DFT results

crystal; system; method; remark; result
indium phosphide; carbon–sulfur defect pair (C_P–S_P), charge 0, atom: In with 1 C at 2.21 Å, 2 P at 2.58 Å and 1 S at 2.75 Å, 2.2 Å from the defect; HSE06 ΔSCF on r2SCAN geometries; "such values missed their lab check, which had only other elements; one k-point can split like atoms by about 0.3 eV"; core-level In 3d binding-energy shift (relative to the perfect crystal) 0.09 eV
amorphous In-Ga-Zn-O (In:Ga:Zn = 1:3:6); "In atom (neighbours O at 2.06, 2.09, 2.11, 2.16 and 2.18 Å; nearest metal Zn at 3.07 Å), defect-free, quenched sample 8"; HSE06 ΔSCF on r2SCAN geometries; "not checked against measurements; a learned potential made the glass"; core-level In 3d binding-energy shift (relative to its element's mean in the defect-free film) 0.07 eV
amorphous In-Ga-Zn oxide (In:Ga:Zn = 10:1:1); "In atom (with a share of the trapped electrons; neighbours O at 2.09, 2.21, 2.32 and 2.38 Å; nearest metal In at 3.03 Å; 2.85 Å from the defect) at interstitial H (charge -1; as a hydroxyl; nearest metals Zn at 2.5 Å, In at 2.6 Å, In at 2.8 Å, In at 2.9 Å and In at 3.3 Å)"; LAK ΔSCF on r2SCAN geometries; "not checked against measurements; a learned potential made the glass; it may ionize in a larger cell; metals trap two of the electrons, and in HSE06 such forms are almost never as stable as charge +1; without the cell's charged background, about 0.2 eV higher per unit of positive charge"; core-level In 3d binding-energy shift (relative to its element's mean in the defect-free film) -0.52 eV
amorphous In-Zn oxide (In:Zn = 2:1); nearest metal to an H on metal at interstitial H (charge -1); HSE06 ΔSCF on r2SCAN geometries; "not checked against measurements; a learned potential made the glass; without the cell's charged background, about 0.2 eV higher per unit of positive charge; some sites aren't minima in HSE06; some sites include a lasting rearrangement of the glass; most sites probably have a lower form"; "core-level In 3d binding-energy shift (relative to its element's mean in the defect-free film, mean over 17 sites where that is In) -0.09 eV; core-level In 3d binding-energy shift (relative to its element's mean in the defect-free film, lowest of 17 sites where that is In) -0.48 eV; core-level In 3d binding-energy shift (relative to its element's mean in the defect-free film, highest of 17 sites where that is In) 0.28 eV; core-level In 3d binding-energy shift (relative to its element's mean in the defect-free film, mean over the 3 sites where it's bonded to 4 O and 1 H) 0.02 eV; core-level In 3d binding-energy shift (relative to its element's mean in the defect-free film, mean over the 14 sites where it's bonded to 5 O and 1 H) -0.11 eV"
a-In-Ga-O (cation ratio In:Ga = 1:1); "In atom (neighbours O at 2.11, 2.15, 2.17, 2.28 and 2.31 Å; H at 1.77 Å; nearest metal Ga at 3.04 Å; 1.77 Å from the defect) at interstitial H (charge -1; as H on metal; nearest metals In at 1.8 Å, In at 2.1 Å, Ga at 2.7 Å, In at 3.2 Å and Ga at 3.4 Å)"; HSE06 ΔSCF on r2SCAN geometries; "not checked against measurements; a learned potential made the glass; usually not the lowest form at this charge; includes a lasting rearrangement of the glass; without the cell's charged background, about 0.2 eV higher per unit of positive charge"; core-level In 3d binding-energy shift (relative to its element's mean in the defect-free film) -0.48 eV
amorphous In-Ga-Zn-O (In:Ga:Zn = 5:1:6); "In atom (neighbours O at 2.04, 2.14, 2.15 and 2.23 Å; H at 1.81 Å; nearest metal Zn at 3.10 Å; 1.81 Å from the defect) at an O vacancy holding one H (charge -1; as H on metal; the missing O was bonded to 3 In and 1 Ga; nearest metals In at 2.2 Å, In at 2.6 Å, Ga at 2.7 Å, In at 2.8 Å and In at 3.3 Å)"; LAK ΔSCF on r2SCAN geometries; "not checked against measurements; a learned potential made the glass; it may ionize in a larger cell; metals trap two of the electrons, and in HSE06 such forms are almost never as stable as charge +1; without the cell's charged background, about 0.2 eV higher per unit of positive charge"; core-level In 3d binding-energy shift (relative to its element's mean in the defect-free film) -0.26 eV
amorphous In-Ga-Zn-O (In:Ga:Zn = 3:1:1); nearest metal to an H on metal at an O vacancy holding one H (charge +1); r2SCAN ΔSCF; "not checked against measurements; a learned potential made the glass; without the cell's charged background, about 0.2 eV higher per unit of positive charge; some sites include a lasting rearrangement of the glass"; "core-level In 3d binding-energy shift (relative to its element's mean in the defect-free film, lowest of 10 sites where that is In) -0.16 eV; core-level In 3d binding-energy shift (relative to its element's mean in the defect-free film, highest of 10 sites where that is In) 0.52 eV; core-level In 3d binding-energy shift (relative to its element's mean in the defect-free film, mean over the 6 sites where it's bonded to 4 O and 1 H) 0.20 eV; core-level In 3d binding-energy shift (relative to its element's mean in the defect-free film, mean over the 4 sites where it's bonded to 5 O and 1 H) 0.06 eV"
amorphous In2O3; "In atom (with a share of the trapped electrons; neighbours O at 2.11, 2.23, 2.23, 2.28 and 2.42 Å; nearest metal In at 3.22 Å; 1.95 Å from the defect) at an O vacancy (charge 0; the missing O was bonded to 4 In; nearest metals In at 1.8 Å, In at 1.9 Å, In at 2.2 Å, In at 2.9 Å and In at 3.5 Å)"; r2SCAN ΔSCF; "not checked against measurements; a learned potential made the glass; it may ionize in a larger cell"; core-level In 3d binding-energy shift (relative to its element's mean in the defect-free film) -0.48 eV
Al2O3 on In-terminated InP(001); "In atom (bonded to 1 O at 2.07 Å and 2 P at 2.46 to 2.55 Å; 0.0 Å from the defect's centre; 0.9 Å into the InP from the interface) at an In dangling bond (backed by two P and one O) (charge +1; 0.9 Å into the InP from the interface) in a stack"; HSE06 ΔSCF; "atoms' shifts narrowly missed their lab check; one small model of the interface; includes a wider rearrangement of the stack"; core-level In 3d binding-energy shift (relative to the same atom without the defect) 1.01 eV
a-In-Zn-O (cation ratio In:Zn = 5:1); "In atom (with a share of the trapped electrons; neighbours O at 2.06, 2.06, 2.15 and 2.41 Å; nearest metal In at 2.83 Å; 4.22 Å from the defect) at interstitial H (charge -1; as a hydroxyl; nearest metals In at 2.6 Å, In at 3.0 Å, In at 3.0 Å, In at 3.3 Å and In at 3.3 Å)"; HSE06 ΔSCF on r2SCAN geometries; "not checked against measurements; a learned potential made the glass; the structure isn't a minimum in HSE06; it may ionize in a larger cell; metals trap two of the electrons, and in HSE06 such forms are almost never as stable as charge +1; includes a lasting rearrangement of the glass; without the cell's charged background, about 0.2 eV higher per unit of positive charge"; core-level In 3d binding-energy shift (relative to its element's mean in the defect-free film) -0.66 eV
amorphous In-Ga-Zn-O (In:Ga:Zn = 5:1:3); "In atom (with a share of the trapped electrons; neighbours O at 2.07, 2.10, 2.26 and 2.29 Å; nearest metal In at 2.83 Å; 1.98 Å from the defect) at an O vacancy holding one H (charge -1; as H on metal; the missing O was bonded to 2 In and 2 Zn; nearest metals In at 1.7 Å, In at 2.0 Å, Zn at 2.3 Å, Zn at 2.9 Å and Ga at 3.6 Å)"; LAK ΔSCF on r2SCAN geometries; "not checked against measurements; a learned potential made the glass; it may ionize in a larger cell; metals trap two of the electrons, and in HSE06 such forms are almost never as stable as charge +1; without the cell's charged background, about 0.2 eV higher per unit of positive charge"; core-level In 3d binding-energy shift (relative to its element's mean in the defect-free film) -0.56 eV
amorphous In-Ga-Zn oxide (In:Ga:Zn = 2:1:1); "In atom (neighbours O at 2.09, 2.12, 2.17 and 2.25 Å; H at 1.79 Å; nearest metal Ga at 2.90 Å; 1.79 Å from the defect) at an O vacancy holding one H (charge -1; as H on metal; the missing O was bonded to 1 In, 2 Ga and 1 Zn; nearest metals Ga at 1.6 Å, Ga at 1.6 Å, Zn at 2.1 Å, In at 2.1 Å and In at 3.7 Å)"; LAK ΔSCF on r2SCAN geometries; "not checked against measurements; a learned potential made the glass; it may ionize in a larger cell; metals trap two of the electrons, and in HSE06 such forms are almost never as stable as charge +1; without the cell's charged background, about 0.2 eV higher per unit of positive charge"; core-level In 3d binding-energy shift (relative to its element's mean in the defect-free film) -0.08 eV
a-In-Zn-O (cation ratio In:Zn = 1:3); "In atom (neighbours O at 2.07, 2.08, 2.17, 2.23 and 2.24 Å; nearest metal Zn at 3.08 Å; 3.94 Å from the defect) at an O vacancy (charge +2; the missing O was bonded to 3 In and 1 Zn; nearest metals In at 2.0 Å, Zn at 2.3 Å, In at 2.4 Å, In at 2.7 Å and In at 3.5 Å)"; HSE06 ΔSCF on r2SCAN geometries; "not checked against measurements; a learned potential made the glass; includes a lasting rearrangement of the glass; without the cell's charged background, about 0.2 eV higher per unit of positive charge"; core-level In 3d binding-energy shift (relative to its element's mean in the defect-free film) -0.04 eV
amorphous In-Ga-Zn-O (In:Ga:Zn = 1:2:1); "In atom (with a share of the trapped electrons; neighbours O at 2.10, 2.12, 2.26 and 2.57 Å; nearest metal Ga at 2.72 Å; 1.48 Å from the defect) at an O vacancy with one H 3.3 Å away (charge -1; as H on metal; the missing O was bonded to 2 Ga and 1 Zn; the metals nearest to the vacant site are In at 1.5 Å, Ga at 1.8 Å, Zn at 2.1 Å, In at 3.2 Å and Ga at 3.3 Å)"; LAK ΔSCF on r2SCAN geometries; "not checked against measurements; a learned potential made the glass; metals trap two of the electrons, and in HSE06 such forms are almost never as stable as charge +1; without the cell's charged background, about 0.2 eV higher per unit of positive charge"; core-level In 3d binding-energy shift (relative to its element's mean in the defect-free film) -0.59 eV
amorphous In-Ga-Zn-O (In:Ga:Zn = 2:1:3); "In atom (with a share of the trapped electrons; neighbours O at 2.10, 2.15, 2.22 and 2.37 Å; nearest metal Zn at 2.77 Å; 1.71 Å from the defect) at an O vacancy (charge 0; the missing O was bonded to 2 In, 1 Ga and 1 Zn; nearest metals In at 1.7 Å, Zn at 1.9 Å, Ga at 2.1 Å, In at 2.7 Å and Zn at 3.7 Å)"; LAK ΔSCF on r2SCAN geometries; "not checked against measurements; a learned potential made the glass"; core-level In 3d binding-energy shift (relative to its element's mean in the defect-free film) -0.43 eV
a-In-Ga-O (cation ratio In:Ga = 1:2); "In atom (with a share of the trapped electrons; neighbours O at 2.19, 2.20, 2.23, 2.27 and 2.29 Å; nearest metal In at 2.83 Å; 2.08 Å from the defect) at an O vacancy holding one H (charge -1; as H on metal; the missing O was bonded to 2 In and 2 Ga; nearest metals In at 1.8 Å, Ga at 2.0 Å, In at 2.1 Å, Ga at 2.5 Å and Ga at 3.7 Å)"; r2SCAN ΔSCF; "not checked against measurements; a learned potential made the glass; metals trap two of the electrons, and in HSE06 such forms are almost never as stable as charge +1; without the cell's charged background, about 0.2 eV higher per unit of positive charge"; core-level In 3d binding-energy shift (relative to its element's mean in the defect-free film) -0.62 eV
amorphous In-Ga-Zn-O (In:Ga:Zn = 2:3:1); "In atom (with a share of the trapped electrons; neighbours O at 2.09, 2.27, 2.30, 2.46 and 2.50 Å; nearest metal In at 2.85 Å; 2.3 Å from the defect) at an O vacancy (charge 0; the missing O was bonded to 3 In and 1 Ga; nearest metals In at 1.7 Å, In at 2.3 Å, Ga at 2.5 Å, Ga at 2.8 Å and In at 2.8 Å)"; HSE06 ΔSCF on r2SCAN geometries; "not checked against measurements; a learned potential made the glass"; core-level In 3d binding-energy shift (relative to its element's mean in the defect-free film) -0.62 eV
amorphous In-Ga-Zn-O (In:Ga:Zn = 4:1:1); "In atom (with a share of the trapped electrons; neighbours O at 2.19, 2.32, 2.33 and 2.62 Å; nearest metal In at 2.94 Å; 1.34 Å from the defect) at an O vacancy (charge 0; the missing O was bonded to 2 In and 1 Ga; nearest metals In at 1.3 Å, In at 1.9 Å, Ga at 2.6 Å, Zn at 3.1 Å and In at 3.9 Å)"; r2SCAN ΔSCF; "not checked against measurements; a learned potential made the glass"; core-level In 3d binding-energy shift (relative to its element's mean in the defect-free film) 0.08 eV
amorphous HfO2 on amorphous In2O3; "In atom (bonded to 5 O at 2.07 to 2.18 Å; 2.6 Å from the defect's centre; 2.4 Å into the amorphous In2O3 from the interface) at an O vacancy (charge +2; at the interface) in a stack"; PBEsol ΔSCF on HSE06 geometries; "atoms' shifts narrowly missed their lab check; one small model of the interface; includes a wider rearrangement of the stack"; "core-level In 3d binding-energy shift (relative to the mean line inside the amorphous In2O3 without the defect) -0.06 eV; initial-state part of the In 3d shift (relative to the mean line inside the amorphous In2O3 without the defect) -0.07 eV; final-state (screening) part of the In 3d shift (relative to the mean line inside the amorphous In2O3 without the defect) 0.01 eV"
amorphous InGaZnO4; "In atom (with a share of the trapped electrons; neighbours O at 2.16, 2.17, 2.24, 2.26 and 2.57 Å; nearest metal In at 2.80 Å; 1.91 Å from the defect) at an O vacancy with one H 2.3 Å away (charge -1; as H on metal; the missing O was bonded to 3 In and 1 Ga; the metals nearest to the vacant site are In at 1.9 Å, In at 1.9 Å, Ga at 2.1 Å, In at 2.6 Å and Ga at 3.6 Å)"; HSE06 ΔSCF on r2SCAN geometries; "not checked against measurements; a learned potential made the glass; it may ionize in a larger cell; metals trap two of the electrons, and in HSE06 such forms are almost never as stable as charge +1; without the cell's charged background, about 0.2 eV higher per unit of positive charge"; core-level In 3d binding-energy shift (relative to its element's mean in the defect-free film) -0.60 eV
germanium; indium–sulfur defect pair (In_Ge–S_Ge), at the measured lattice, charge +1, atom: In with 3 Ge at 2.56 Å and 1 S at 2.68 Å, part of the defect; r2SCAN ΔSCF; "such values missed their lab check, which had only other elements; one k-point can split like atoms by about 0.3 eV"; "core-level In 3d binding-energy shift (relative to In on Ge's site at charge -1) 1.00 eV; initial-state part of the In 3d shift (relative to In on Ge's site at charge -1) 0.87 eV; final-state (screening) part of the In 3d shift (relative to In on Ge's site at charge -1) 0.13 eV"
a-In-Ga-O (cation ratio In:Ga = 3:1); nearest metal to an H on metal at interstitial H (charge -1); HSE06 ΔSCF on r2SCAN geometries; "not checked against measurements; a learned potential made the glass; without the cell's charged background, about 0.2 eV higher per unit of positive charge; some sites may ionize in a larger cell; some sites aren't minima in HSE06; some sites include a lasting rearrangement of the glass; most sites probably have a lower form"; "core-level In 3d binding-energy shift (relative to its element's mean in the defect-free film, mean over 26 sites where that is In) -0.23 eV; core-level In 3d binding-energy shift (relative to its element's mean in the defect-free film, lowest of 26 sites where that is In) -0.68 eV; core-level In 3d binding-energy shift (relative to its element's mean in the defect-free film, highest of 26 sites where that is In) 0.23 eV; core-level In 3d binding-energy shift (relative to its element's mean in the defect-free film, mean over the 10 sites where it's bonded to 4 O and 1 H) -0.02 eV; core-level In 3d binding-energy shift (relative to its element's mean in the defect-free film, mean over the 14 sites where it's bonded to 5 O and 1 H) -0.39 eV"
amorphous In-Ga oxide (In:Ga = 1:5); "In atom (with a share of the trapped electrons; neighbours O at 2.15, 2.17, 2.19 and 2.44 Å; H at 1.89 Å; nearest metal Ga at 2.66 Å; 1.74 Å from the defect) at an O vacancy holding one H (charge -1; as H on metal; the missing O was bonded to 1 In and 2 Ga; nearest metals Ga at 1.6 Å, In at 1.7 Å, Ga at 2.2 Å, Ga at 3.3 Å and In at 3.4 Å)"; LAK ΔSCF on r2SCAN geometries; "not checked against measurements; a learned potential made the glass; metals trap two of the electrons, and in HSE06 such forms are almost never as stable as charge +1; includes a lasting rearrangement of the glass; without the cell's charged background, about 0.2 eV higher per unit of positive charge"; core-level In 3d binding-energy shift (relative to its element's mean in the defect-free film) -0.59 eV
amorphous In-Ga-Zn-O (In:Ga:Zn = 1:1:2); "In atom (with a share of the trapped electrons; neighbours O at 2.15, 2.15, 2.22 and 2.31 Å; H at 2.37 Å; nearest metal Ga at 2.74 Å; 2.03 Å from the defect) at an O vacancy holding one H (charge -1; as H on metal; the missing O was bonded to 1 In, 1 Ga and 2 Zn; nearest metals In at 2.0 Å, Zn at 2.0 Å, Zn at 2.1 Å, Ga at 2.2 Å and Zn at 3.4 Å)"; r2SCAN ΔSCF; "not checked against measurements; a learned potential made the glass; metals trap two of the electrons, and in HSE06 such forms are almost never as stable as charge +1; without the cell's charged background, about 0.2 eV higher per unit of positive charge"; core-level In 3d binding-energy shift (relative to its element's mean in the defect-free film) -0.26 eV
a-In-Ga-O (cation ratio In:Ga = 2:1); "In atom (with a share of the trapped electrons; neighbours O at 2.08, 2.11, 2.50 and 2.56 Å; nearest metal In at 2.97 Å; 1.64 Å from the defect) at an O vacancy (charge 0; the missing O was bonded to 4 In; nearest metals In at 1.6 Å, In at 2.2 Å, In at 2.2 Å, In at 2.6 Å and In at 3.6 Å)"; HSE06 ΔSCF on r2SCAN geometries; "not checked against measurements; a learned potential made the glass"; core-level In 3d binding-energy shift (relative to its element's mean in the defect-free film) -0.29 eV
a-In-Zn-O (cation ratio In:Zn = 1:1); random atom, defect-free; r2SCAN ΔSCF; "not checked against measurements; a learned potential made the glass"; "core-level In 3d binding-energy shift (relative to its element's mean in the defect-free film, mean over 14 sites) 0.08 eV; core-level In 3d binding-energy shift (relative to its element's mean in the defect-free film, lowest of 14 sites) -0.26 eV; core-level In 3d binding-energy shift (relative to its element's mean in the defect-free film, highest of 14 sites) 0.62 eV; scatter (1σ) of the core-level In 3d binding-energy shift (over 14 sites) 0.30 eV; core-level In 3d binding-energy shift (relative to its element's mean in the defect-free film, mean over the 7 sites where it's bonded to 5 O) -0.05 eV; core-level In 3d binding-energy shift (relative to its element's mean in the defect-free film, mean over the 7 sites where it's bonded to 6 O) 0.20 eV"
Al2O3 on cation-terminated In0.5Ga0.5As(001); "In atom (bonded to 1 O at 2.37 Å, 2 As at 2.77 to 2.79 Å and 1 Al at 2.79 Å; 1.4 Å from the defect's centre; 0.1 Å into the amorphous Al2O3 from the interface) at an O vacancy (charge 0; 0.8 Å into the amorphous Al2O3 from the interface) in a stack"; r2SCAN ΔSCF on HSE06 geometries; "atoms' shifts narrowly missed their lab check; one small model of the interface; the alloy is an ordered stand-in; atoms move off their sites; includes this model's interface dipole"; core-level In 3d binding-energy shift (relative to the mean line inside the In0.5Ga0.5As without the defect) 0.02 eV
amorphous In-Ga-Zn oxide (In:Ga:Zn = 3:2:1); "In atom (neighbours O at 2.08, 2.12, 2.13, 2.33 and 2.38 Å; H at 1.93 Å; nearest metal In at 3.12 Å; 1.93 Å from the defect) at an O vacancy holding one H (charge +1; as H on metal; the missing O was bonded to 3 In and 1 Ga; nearest metals In at 2.1 Å, In at 2.3 Å, In at 2.3 Å, Ga at 2.4 Å and Ga at 3.7 Å)"; LAK ΔSCF on r2SCAN geometries; "not checked against measurements; a learned potential made the glass; without the cell's charged background, about 0.2 eV higher per unit of positive charge"; core-level In 3d binding-energy shift (relative to its element's mean in the defect-free film) 0.13 eV
a-In-Zn-O (cation ratio In:Zn = 1:2); nearest metal to an H on metal at interstitial H (charge -1); HSE06 ΔSCF on r2SCAN geometries; "not checked against measurements; a learned potential made the glass; without the cell's charged background, about 0.2 eV higher per unit of positive charge; most sites probably have a lower form"; "core-level In 3d binding-energy shift (relative to its element's mean in the defect-free film, mean over 4 sites where that is In) -0.18 eV; core-level In 3d binding-energy shift (relative to its element's mean in the defect-free film, lowest of 4 sites where that is In) -0.33 eV; core-level In 3d binding-energy shift (relative to its element's mean in the defect-free film, highest of 4 sites where that is In) 0.11 eV"
a-Al2O3 on a-In3GaZn2O8; "In atom (bonded to 5 O at 2.00 to 2.36 Å; 2.2 Å from the defect's centre; 0.2 Å into the amorphous Al2O3 from the interface) at an O vacancy (charge +2; 1.1 Å into the amorphous In3GaZn2O8 from the interface) in a stack"; HSE06 ΔSCF; "atoms' shifts narrowly missed their lab check; one small model of the interface; includes a wider rearrangement of the stack"; core-level In 3d binding-energy shift (relative to the same atom without the defect) 0.86 eV
amorphous In-Ga-Zn oxide (In:Ga:Zn = 3:1:2); "In atom (with a share of the trapped electrons; neighbours O at 2.17, 2.26, 2.30 and 2.36 Å; nearest metal Zn at 2.75 Å; 2.96 Å from the defect) at interstitial H (charge -1; as a hydroxyl; nearest metals In at 2.5 Å, In at 2.6 Å, Zn at 2.6 Å, Zn at 2.7 Å and Zn at 2.7 Å)"; LAK ΔSCF on r2SCAN geometries; "not checked against measurements; a learned potential made the glass; metals trap two of the electrons, and in HSE06 such forms are almost never as stable as charge +1; includes a lasting rearrangement of the glass; without the cell's charged background, about 0.2 eV higher per unit of positive charge"; core-level In 3d binding-energy shift (relative to its element's mean in the defect-free film) -0.32 eV
a-Al2O3 on a-InGaZnO4; "In atom (bonded to 5 O at 2.06 to 2.22 Å; 3.3 Å from the defect's centre; 1.3 Å into the amorphous InGaZnO4 from the interface) at an O vacancy with added S (charge +2; 0.7 Å into the amorphous InGaZnO4 from the interface) in a stack"; HSE06 ΔSCF; "atoms' shifts narrowly missed their lab check; one small model of the interface; includes a wider rearrangement of the stack; atoms move off their sites"; core-level In 3d binding-energy shift (relative to the same atom without the defect) 0.14 eV